DFT results

Compound  Symmetry  Functional  Nearest-neighbour Be–O distance [Å]  Nearest-neighbour Zn–O distance [Å]  Nearest-neighbour Mg–O distance [Å]
MgZn2BeO4  I-42m, tetragonal  DFT (r2SCAN)  1.67  1.96  1.98